DFT results

The Ni_i defect in GaN (charge +1, spin 1/2, about Cs symmetry, nucleus: Ga with 4 N at 1.90 to 2.04 Å and 1 Ni at 2.38 Å, 2.38 Å from the atom with the most spin) was studied in HSE06 (remark: the isotropic part lacks core polarization), where its smallest-magnitude principal value of the ⁶⁹Ga hyperfine tensor equals -7.95 MHz, its gallium-69 hyperfine parameter along the principal axis of second-strongest coupling equals -17.4 MHz and its gallium-69 hyperfine parameter along the principal axis of strongest coupling equals -18.4 MHz.